Simulation summary

Within ωB97X-D3(BJ), the gas-phase proton-transfer reaction MoClF5 + HCl → MoCl2F4 + HF is found to have a reaction entropy at 298 K and 1 bar of 3.1 J/(mol K) and a zero-point contribution to the reaction enthalpy of 3.7 kJ/mol.
Within r2SCAN ΔSCF on r2SCAN+rVV10 geometries, a C atom (in C2H3O; bonded to 3 H and C) of reacted acetic acid (split into C2H3O (on Ta), O (on Ta) and H (on Ta)) on bare θ-TaN(0001), ending in Ta (adsorbed at an areal density of 1.12/nm²) (remark: its lab check passed, but had no case like this; the surface is metastable, as it has a lower form; other products may be lower) is found to have a core-level C 1s binding energy (from the Fermi level, calibrated to one measured line) of 284.71 eV.
The reaction CoBr2* → CoBr2(g) at the added Co atom (originally bonded to 4 Cl) on CoCl2 (10-14) with one CoCl2 unit added (cell area 1.49 nm²) was studied in HSE06-D3(BJ)//r2SCAN+rVV10 (remark: not checked against measurements), where its desorption energy of the etch product equals 1.38 eV.
Within ωB97M-V/SMD//B3LYP-D4, the Si(OH)2-O Si-O bond of the ring Si(OH)2O(SiH2O)2 (a strained SiO2 cluster model) cleaved by HF with H3PO4 in water (with 3 extra water molecules treated explicitly, 1 mol L⁻¹ preassembled etchant, via an associative pathway) (remark: this method missed its lab check) is found to have a Gibbs energy barrier at 25 °C (largest rise from the reactants or any minimum reached first) of 52.4 kJ/mol and a log10 of the Eyring rate per bond in s⁻¹ (25 °C, 1 mol/L of preassociated etchant) of 3.6.
Within r²SCAN, GB diffusion of C in the Σ5 (310)[001] symmetric tilt GB of fcc Ir (remark: this method missed its lab check) is found to have an energy of the substitutional C above the most stable state of C there of 1.11 eV and an energy of the interstitial C above the most stable state of C there of 0.00 eV.
A Ga atom (bonded to 4 O; 3.08 Å from the defect) at an O vacancy holding one H (charge -1; as H on metal; the missing O was bonded to 1 In and 2 Ga; nearest metals Ga at 1.9 Å, Ga at 1.9 Å, Zn at 3.0 Å, Ga at 3.1 Å and Ga at 3.2 Å) in amorphous In-Ga-Zn oxide (In:Ga:Zn = 1:2:1) was studied in HSE06 on r2SCAN geometries (remark: such values missed their lab check; a learned potential made the glass; it may ionize in a larger cell; metals trap two of the electrons, and in HSE06 such forms are almost never as stable as charge +1; includes a lasting rearrangement of the glass), where its quadrupole coupling C_Q of ⁷¹Ga equals 17.4 MHz.
Within ωB97M-V//r2SCAN+rVV10, the reaction Mg(NH2)* + F* + NH3(g) → Mg(NH2)2* + HF(g) at a top Mg atom (originally bonded to 5 F) on MgF2 (110) (cell area 1.58 nm²) (remark: not checked against measurements; a state may be metastable) is found to have a reaction energy of the ligand's uptake of 1.78 eV.
CH2CH adsorbate on Ni2Al3(10-11), Al-terminated was studied in rev-vdW-DF2, where its net Bader charge on the adsorbate equals -2.19 e, its work function change on adsorption (one adsorbate per 1.21 nm²) equals -0.10 eV and its highest harmonic wavenumber of the adsorbate equals 2898 cm-1.
The reaction Nb-O + H2S → Nb-SH + H-O of one molecule with one Nb-O bond in amorphous Nb2O5 (at one 3.39 Å bond picked for a low transition state, with the attacked Nb bonded to 5 O, and the leaving O to 2 Nb at angles of 113° and 134° to the bond) was studied in rev-vdW-DF2 on r2SCAN+rVV10 geometries (remark: barely checked against measurements; a learned potential made the glass; other bonds change too; probably about 0.2 eV too low, to judge by coupled cluster on molecules; the search is unsure in glasses with a metal; the attacked bond doesn't fully break; a higher saddle may lie on the way), where its activation barrier (from the molecule's lowest state beside the bond) equals 0.27 eV.
Within r²SCAN, a B interstitial in diamond (carbon) (net magnetization 0 μB (q = -1), 1 μB (q = -2), metastable geometry for q = -1) (remark: the same atoms are lower as another defect; one charge would lose its carrier to a band; such values missed their lab check) is found to have a relaxation energy (charge -1, from the geometry of charge -2) of 0.20 eV, a Huang Rhys factor (charge -1, from the geometry of charge -2) of 3.1, an effective phonon energy (charge -1, along the -1/-2 configuration coordinate) of 64 meV, a relaxation energy (charge -2, from the geometry of charge -1) of 0.22 eV, a Huang Rhys factor (charge -2, from the geometry of charge -1) of 3.1 and an effective phonon energy (charge -2, along the -1/-2 configuration coordinate) of 72 meV.
Within r2SCAN-D4/SMD//B3LYP-D4, the aqueous scission of the silicon–germanium bond in SiH2(GeH3)-GeH3 (a molecular model for SiGe) by HF in the presence of H3O⁺ (with 3 extra water molecules treated explicitly, 1 mol L⁻¹ preassembled etchant, via an associative pathway) (remark: this method missed its lab check; ωB97M-V's barriers for Ge and SiGe are far above those from measured etch rates) is found to have a Gibbs energy barrier at 25 °C (largest rise from the reactants or any minimum reached first) of 134.5 kJ/mol and a log10 of the Eyring rate per bond in s⁻¹ (25 °C, 1 mol/L of preassociated etchant) of -10.8.
A F–vacancy defect pair (F(O)–V(Zr)) in zircon (ZrSiO4) (lowest-energy structure taken separately for each charge) was studied in HSE06 (remark: not checked against measurements), where its lowest principal value of the elastic dipole (positive if it expands the crystal) (charge -3, Fermi level at the valence band top) equals 11.1 eV, its middle principal value of the elastic dipole (positive if it expands the crystal) (charge -3, Fermi level at the valence band top) equals 13.5 eV and its highest principal value of the elastic dipole (positive if it expands the crystal) (charge -3, Fermi level at the valence band top) equals 22.6 eV.
N_O with added H near the a-Al2O3/a-InGaZn4O7 interface (2.2 angstroms inside the InGaZn4O7 (amorphous) from interface 1) was studied in r²SCAN (remark: one site in one model; not checked against measurements), where its passivation reaction energy (negative if exothermic) exchanging atoms with H2 molecules (Fermi level at mid-gap of amorphous InGaZn4O7) equals -1.73 eV.
the reaction Cu(P(CH3)3)(acac)* → Cu(CH3C(O)CHC(CH2)O)(P(CH3)3)* + H* on Al/Cu-terminated θ-CuAl2(101) (acac: acetylacetonate) was studied in RPBE//rev-vdW-DF2 (remark: only an estimate, as no saddle converged), where its activation barrier from the adsorbed reactant equals 1.07 eV and its energy of the transition state relative to the gas-phase reactant equals 0.18 eV.
Within r²SCAN, an O atom (bonded to 2 In and 1 Ga; to 3 In and 1 Ga without the defect; 2.11 Å from the defect) at interstitial H (charge +1; as a hydroxyl; nearest metals Ga at 2.5 Å, In at 2.5 Å, In at 2.6 Å, In at 2.6 Å and In at 3.1 Å) in amorphous In-Ga oxide (In:Ga = 3:1) (remark: not checked against measurements; a learned potential made the glass; without the cell's charged background, about 0.2 eV higher per unit of positive charge; with the core hole its sign may differ) is found to have an initial-state O 1s binding-energy shift (relative to its element's mean in the defect-free film) of 0.00 eV and an initial-state O 1s binding-energy shift (relative to the same atom without the defect) of -0.38 eV.
a single Pt adatom on monolayer MoS2 under 1.5% of biaxial tension was studied in PBEsol (remark: the same calculation in r2SCAN+rVV10 missed its lab check on barriers), where its hopping diffusion barrier in the easiest direction equals 0.728 eV.
An O atom (neighbours Zn at 1.95 Å (which has 4 O), Zn at 2.00 Å (5 O), In at 2.20 Å (6 O), In at 2.35 Å (6 O)) in amorphous In-Zn oxide (In:Zn = 1:1) (defect-free, quenched sample 6, 1 eV broadening, energy scale calibrated to ZnO's measured peak) was studied in r2SCAN with half a core hole (remark: not checked against measurements; a learned potential made the glass), where its peak cross-section of the O K-edge absorption (1st of 3 peaks) equals 1.22 Mb, its peak cross-section of the O K-edge absorption (2nd of 3 peaks) equals 0.74 Mb and its peak cross-section of the O K-edge absorption (3rd of 3 peaks) equals 0.59 Mb.
The reaction ZnEt2 → ZnEt* + Et* (dissociative adsorption) on MgO(100) clean surface (surface supercell of 1.41 nm²) was studied in r2SCAN+rVV10 (remark: not checked against measurements), where its adsorption energy before reaction (negative if bound) equals -0.94 eV.
The reaction Ga(CH3)3(g) → Ga(CH3)2* + CH3* (dissociative adsorption; Ga(CH3)2 goes to the N atom and CH3 to the Al atom) at two top atoms that face each other across a trough (bare Al and bare N) on bare AlN(10-10) (surface supercell of 1.23 nm²) was studied in RPBE//r2SCAN+rVV10 (remark: not checked against measurements), where its reaction energy (from the separated reactants to the product) equals -1.16 eV.
Within rev-vdW-DF2, a 5-atom Re cluster on the β-Si3N4(10-10) surface with NH2 and NH groups at 4.5 and 4.5 per nm², respectively (most stable structure located, not reacted with the substrate) (remark: the same calculation in r2SCAN+rVV10 missed its lab check; may include a change of the surface itself; rests on an intact structure that is metastable against reacting with the surface; a cluster changed between flat and heaped in this method) is found to have a binding energy per atom against isolated adatoms (positive if bound) of 4.15 eV, an energy to detach one atom as an isolated adatom of 5.11 eV, an energy per atom relative to the bulk metal of 3.35 eV, a binding energy per atom against free atoms (positive if bound) of 4.73 eV and an energy to split into adsorbed clusters of 3 and 2 atoms of 6.10 eV.
Within transition-state theory with Eckart tunneling on ωB97M-V//ωB97X-D3(BJ), the gas-phase reaction SiI2(CH3)(N(CH3)2) + HI → SiI3N(CH3)2 + CH4 (remark: this method missed its lab check on rates) is found to have a log10 of the reaction probability per collision (100 °C, high-pressure limit) of -31.4, a log10 of the reaction probability per collision (200 °C, high-pressure limit) of -25.8, a log10 of the reaction probability per collision (300 °C, high-pressure limit) of -22.1 and a log10 of the reaction probability per collision (400 °C, high-pressure limit) of -19.5.
Within HSE06 (relaxed in HSE06), H_i defect in amorphous In-Si oxide, cation ratio In:Si = 5:1 (sample mean, EF at the conduction-band edge, referenced to ½H2) (remark: a learned potential made the glass; not checked against measurements) is found to have a formation energy at the most stable site (charge +1) of -1.30 eV and a formation energy at the most stable site (charge -1, counting only the hydride at -1) of 0.64 eV.
An O atom (bonded to 2 Si at 1.65 to 1.66 Å with an angle of 139°; 2.3 Å from the defect's centre; 0.1 Å into the Si0.5Ge0.5 from the Si0.5Ge0.5/SiO2 interface at the channel's upper face) at a Si dangling bond (backed by one Ge, one O and one Si) with added Cl (charge 0; 0.2 Å into the Si0.5Ge0.5 from the Si0.5Ge0.5/SiO2 interface at the channel's upper face) in a stack of HfO2/SiO2 on s-Si0.5Ge0.5(001) (pseudomorphic to Si) was studied in r2SCAN ΔSCF on HSE06 geometries (remark: atoms' shifts narrowly missed their lab check; one small model of the interface; the alloy is an ordered stand-in; includes this model's interface dipole), where its core-level O 1s binding-energy shift (relative to the mean line inside the amorphous SiO2 on the channel's upper face without the defect) equals -0.85 eV.
A gain peak (mostly the umbrella of CH3 bonded to C) in the infrared difference spectrum (after less before, reacting groups only, field normal to the surface, 20 cm-1 line width) of the step Si-H* + Hf(NEtMe)4 → Si-Hf(NEtMe)3* + HNEtMe on Si(100)-(2×1), with one H on each dimer atom (1.2 nm² cell) was studied in r2SCAN+rVV10 (remark: the product may have lower forms), where its harmonic wavenumber equals 1383 cm-1.
Within PBEsol on r2SCAN geometries, diffusion of interstitial Cr in AlTi2N [No. 194] is found to have a magnetic moment of Cr (in the lowest state) of 1.26 μB.
Within r²SCAN, an O atom (bonded to 1 In and 3 Zn; to 2 In and 2 Zn without the defect; 2.52 Å from the defect) at an O vacancy (charge +2; the missing O was bonded to 2 In and 2 Zn; nearest metals Zn at 2.0 Å, In at 2.2 Å, Zn at 2.3 Å, In at 2.4 Å and In at 3.6 Å) in amorphous In-Zn oxide (In:Zn = 2:1) (remark: such values missed their lab check; a learned potential made the glass; includes a lasting rearrangement of the glass; the sign means little, as η is near 1) is found to have a quadrupole coupling C_Q of ¹⁷O of 3.45 MHz and a field-gradient asymmetry η of 0.98.
Vacancy-mediated Ir diffusion in nickel monoaluminide [No. 221] (Ni sublattice, paired with V_Ni, rich limits at the elemental references or the onset of spontaneous vacancy formation, other compounds not considered) was studied in RPBE on r2SCAN geometries (remark: the same calculation in r2SCAN missed its lab check; diffusion in real samples may be far faster), where its activation energy of diffusion with equilibrium vacancies (Ni-rich) equals 4.12 eV and its activation energy of diffusion with equilibrium vacancies (Al-rich) equals 3.08 eV.
Within DD-PBE0 on HSE06 geometries, Hf on Si's site next to Zr on Si's site in alpha-quartz SiO2 [P3221] (charge -1, spin 1/2, about C1 symmetry, nucleus: O with 1 Hf at 1.92 Å and 1 Zr at 1.98 Å, 1.98 Å from the atom with the most spin) (remark: a lower, rearranged state exists) is found to have an isotropic ¹⁷O hyperfine coupling a of -3.78 MHz, an axial ¹⁷O hyperfine coupling b (A∥ = a + 2b) of -10.6 MHz and a net spin on the atom (in its Voronoi cell) of 0.083 electrons.
Within r²SCAN, a F–Ti defect pair (F(C)–Ti(Si)) in 4H-carborundum (lowest-energy structure taken separately for each charge) (remark: not checked against measurements) is found to have a transition level above valence band (+3/+1) of 0.64 eV, a pressure coefficient of the transition level's height above the valence band (+3/+1) of -2 meV/GPa and a pressure coefficient of the transition level's depth below the conduction band (+3/+1) of 5 meV/GPa.
an interstitial O2 in amorphous InGaZnO_x (In:Ga:Zn = 5:1:3) (at a site beside a void where it rests at charge 0 as a triplet O2 molecule, with O bonded to Zn at 2.18 Å, Zn at 2.28 Å, and O bonded to In at 2.60 Å, Fermi level at the conduction band minimum, against O2 gas) was studied in DD-PBE0 (remark: a learned potential made the glass; not checked against measurements, and a related check on crystals missed; without dispersion; one site in one model), where its formation energy (charge -1) equals 0.15 eV and its formation energy (charge -2) equals -0.37 eV.
Within r²SCAN, a F–Sr defect pair (F(O)–Sr(Hf)) in ferroelectric orthorhombic hafnium(IV) oxide (lowest-energy structure taken separately for each charge) (remark: not checked against measurements) is found to have a transition level above valence band (-1/-3) of 4.93 eV, a pressure coefficient of the transition level's height above the valence band (-1/-3) of 10 meV/GPa and a pressure coefficient of the transition level's depth below the conduction band (-1/-3) of 2 meV/GPa.
Within HSE06 on r2SCAN geometries, an O atom (bonded to 2 In and 2 Zn at 2.04 to 2.23 Å) in amorphous oxide of In and Zn in the atomic ratio 1:3 (quenched structure 7, no defects) (remark: such values missed their lab check; a learned potential made the glass) is found to have a quadrupole coupling C_Q of ¹⁷O of -3.68 MHz.